Computed values

| Compound | Theory | Remark | Result |
|---|---|---|---|
| single Ru adatom on Cu(111) with 0.25 ML Ag substituted into the top layer | transition-state theory on PBEsol with r2SCAN+rVV10's prefactor | not checked against measurements; the added element's arrangement is assumed | per-path rate constant for hopping in the lowest-barrier direction at 25 °C 560 s⁻¹; per-path rate constant for hopping in the lowest-barrier direction at 100 °C 50000 s⁻¹; per-path rate constant for hopping in the lowest-barrier direction at 250 °C 8.3e+06 s⁻¹; per-path rate constant for hopping in the lowest-barrier direction at 400 °C 1.4e+08 s⁻¹ |
| isolated Co adatom on one Pt layer pseudomorphic with Ru(0001) | transition-state theory on RPBE with r2SCAN+rVV10's prefactor | not checked against measurements; the added element's arrangement is assumed | per-path rate constant for hopping in the lowest-barrier direction at 25 °C 6.7e+10 s⁻¹ |